First-principles data

DFT (LDA) run on CdHg3ZnTe5 (space group R3m, #160), (11-20) face, d_slab = 6.8 Å finished: electron affinity = 4.08 eV
DFT-r2SCAN run on CsVMo2O8 (space group P-3m1, #164), (10-10) face, d_slab = 9.8 Å finished: calculated band gap = 1.06 eV
MACE-MPA-0 (machine-learned potential) run on Sr2ZrTiO6 (space group I4/m, #87), (100) face, d_slab = 5.6 Å finished: surface energy = 0.76 J/m2
DFT-HSE06 run on In4Ga3Sb7 (space group I-4m2, #119), Zn_Ga (site 2 of 2), substitution level 1/6 (remark: doubtful: it includes the strain energy of another functional's geometry) finished: substitution energy = 0.63 eV
DFT-r2SCAN run on Au3In5Sn (space group P3m1, #156), neutral Au_In (site 1 of 5), 36-atom simulation cell finished: mean outward shift of the defect site's first shell of neighbours = -0.041 Å, largest shift of a host atom = 0.129 Å
PET-MAD-S 1.6+D3(BJ) (machine-learned potential) run on Ca2CdI6 (space group C2/m) finished: shear modulus (Hill average) = 8.13 GPa, Young's modulus (Hill average) = 20.42 GPa, Poisson's ratio (Hill average) = 0.256
r2SCAN+D3(BJ) run on Al5GaSe6 (space group Cm, #8) finished: hole mass (harmonic mean over directions) = 0.467 m_e
rev-vdW-DF2 run on Pd3Se4 (space group C2/m, #12) finished: density of states within about 0.4 eV of the Fermi level = 0.512 states/eV per atom
sX-LDA run on RbAlSbH (space group R3m, #160), (11-20) face, d_slab = 13.1 Å finished: electron affinity = 2.65 eV
DFT-HSE06 run on α-triphosphorus pentanitride (space group C2/c, #15), Sn_P (site 1 of 2), substitution level 1/12 finished: calculated widest gap near the Fermi level = 4.143 eV, calculated gap between filled and empty levels = 0.461 eV, net spin moment of the cell = 1 μB, largest spin moment on one atom = 0.260 μB; vs experiment: P3N5 (amorphous): optical gap 5.1 eV (film, approximate value)
DFT-HSE06 run on MgCd2STe2 (space group Imm2, #44), (010) face, d_slab = 19.9 Å finished: ionization energy = 5.99 eV
DFT-PBEsol run on WCoGe (space group P-62m, #189), (10-10) face, d_slab = 5.2 Å finished: net moment = 0.15 μB/atom
DFT-PBEsol run on YAP (yttrium orthoaluminate), W_Al, substitution level 1/8 (remark: doubtful: differences from other cells or methods may come from unequal k-meshes, smearings or other settings) finished: largest spin moment on one atom = 1.393 μB
MACE-MPA-0 (machine-learned potential) run on BaIn2Ir4Sn4 (space group I-42m, #121), (001) face, d_slab = 9.6 Å finished: surface energy = 0.84 J/m2
DFT-HSE06 run on post-perovskite calcium stannate finished: calculated band gap = 4.38 eV; vs experiment: CaSnO3 (perovskite, Pnma): optical gap 4.44 eV
DFT-HSE06 run on IrCu2Al9 (space group P4/mmm, #123), Sn_Al (site 4 of 4), substitution level 1/36 finished: density of states within about 0.4 eV of the Fermi level = 0.276 states/eV per atom